Computed values

At the HSE06+D3(BJ) level, Bi substituting for Te (site 1 of 3) in a sheet of Pt4S2Se3Te3 (1 in 6) (remark: doubtful) shows a workfunction of 4.73 eV.
According to GW (G₀W₀@r2SCAN), dicalcium nitride hydride (11-20) (R-3m) (t$_{film}$ = 7.1 Å) has a computed VBM–CBM gap of 2.42 eV.